Computed values

| crystal | case | method | remark | result |
|---|---|---|---|---|
| hydroxylated α-Al2O3(0001), with 15.3 bridging OH per nm² | C atom (in C2H5S; bonded to 2 H, C and S) of the adsorbed product of the step OH* + EtSH → SEt* + H2O, coverage 0.73 per nm² | r2SCAN+rVV10 | the product may have lower forms | bond length d(C-H) 1.09 angstrom; C–C bond length 1.52 angstrom; bond length d(C-S) 1.83 angstrom; z coordinate relative to the highest non-hydrogen atom of the slab without adsorbate 2.4 angstrom |
| amorphous SiO2 with 4.1 OH per nm² | C atom (in C7H9O2Si; bonded to 3 H and O) of the adsorbed product of the step O-SiPh(OMe)2* + H2O → O-SiPh(OH)(OMe)* + MeOH (earlier: SiPh(OMe)3 binds at O-H and loses OMe as MeOH), coverage 0.69 per nm² | r2SCAN+rVV10 | one small patch, and a learned potential made the glass; the surface is metastable, as it has a lower form; the product may have lower forms | bond length d(C-H) 1.09 angstrom; bond length d(C-O) 1.43 angstrom; z coordinate relative to the highest non-hydrogen atom of the slab without adsorbate 2.5 angstrom |
| bare Ru(0001) | C atom (in C11H13Hf; bonded to H, 2 C and Hf, and to Ru of the surface; one of 2 alike) of reacted HfCp2Me2 (split into C11H13Hf (on Ru) and CH3 (on Ru)), coverage 0.99 per nm² | r2SCAN+rVV10 | other products may be lower | bond length d(C-H) 1.13 angstrom; min. C-C bond distance 1.42 angstrom; maximum C–C bond length 1.43 angstrom; bond length d(C-Hf) 2.51 angstrom; C(adsorbate)-Ru(surface) bond distance 2.45 angstrom; z coordinate relative to the highest non-hydrogen atom of the slab without adsorbate 2.5 angstrom |
| chlorine-passivated Si(100)-2×1 surface with a single Cl on every dimer atom | C atom (in C11H13Hf; bonded to H, 2 C and Hf; one of 10 alike) of reacted HfCp2Me2 (split into C11H13ClHf (with Cl from the slab, with no bond to the surface) and CH3 (on Si)), at a coverage of 0.85/nm² | r2SCAN+rVV10 | other products may be lower | bond length d(C-H) 1.08 angstrom; min. C-C bond distance 1.41 angstrom; maximum C–C bond length 1.42 angstrom; bond length d(C-Hf) 2.51 angstrom; z coordinate relative to the highest non-hydrogen atom of the slab without adsorbate 5.3 angstrom |
| Ir(111), with a quarter layer of O in fcc hollows (2×2) | C atom (bonded to H and 2 C; C-C 1.38 to 1.48 Å) of intact adsorbed MgCp2, coverage 0.98 per nm² | r2SCAN+rVV10 | partly dissociated, with a bond stretched by over 18% | bond length d(C-H) 1.08 angstrom; z coordinate relative to the highest non-hydrogen atom of the slab without adsorbate 1.8 angstrom |
| monoclinic HfO2(001) hydroxylated to 7.6 bridged OH groups/nm² | C atom (in C5H7O2; bonded to 3 H and C; one of 2 alike) of reacted acetylacetone (enol) (split into C5H7O2 (on Hf) and H (on O)), at a coverage of 0.95/nm² | r2SCAN+rVV10 | other products may be lower | bond length d(C-H) 1.09 angstrom; C–C bond length 1.50 angstrom; z coordinate relative to the highest non-hydrogen atom of the slab without adsorbate 2.4 angstrom |
| (111)-oriented CoSi2 with a bare surface ending in the atomic planes Si, Co, Si | C atom (bonded to 2 H, and to Si and Co of the surface) of intact adsorbed CH2, at a coverage of 0.91/nm² | r2SCAN+rVV10 | - | bond length d(C-H) 1.09 angstrom; C(adsorbate)-Si(surface) bond distance 1.83 angstrom; C(adsorbate)-Co(surface) bond distance 2.08 angstrom; z coordinate relative to the highest non-hydrogen atom of the slab without adsorbate 1.3 angstrom |
| pristine tungsten (110) substrate | C atom (bonded to H and 2 C, and to 2 W of the surface; C-C 1.44 to 1.45 Å, C-surface W 2.56 to 2.57 Å) of intact adsorbed PhSH, at a coverage of 0.88/nm² | r2SCAN+rVV10 | at best metastable, as a reacted form is lower | bond length d(C-H) 1.08 angstrom; z coordinate relative to the highest non-hydrogen atom of the slab without adsorbate 2.3 angstrom |